DFT results

Q: What does r²SCAN on r²SCAN+rVV10 geometries give for a surface O atom (bonded to 2 Hf, and to B of the adsorbate; 0.2 Å below the adsorbate-free surface's top heavy atom) beside reacted B2H6 (rearranged) on fluorinated m-HfO₂(001) with 7.6 bridging F/nm² (adsorbate coverage of 0.95 per nm²) (remark: one of several forms of this termination; the surface is metastable, as it has a lower form; other products may be lower)?
A: The Bader atomic charge q(O) in the electronic ground state is -1.39 e and the Bader charge of O with the core hole (hole charge included) is -0.84 e.